DFT results

With r2SCAN+U+rVV10, we obtain for VTcBr2Cl4 (space group C2) an E_hull (compound itself excluded from the hull) of -23 meV atom⁻¹.